DFT results

We ran r²SCAN on the (100) surface of Hf2Zr2CN [Cmmm] (11.3 Å film) and found that its work function Φ is 3.44 eV.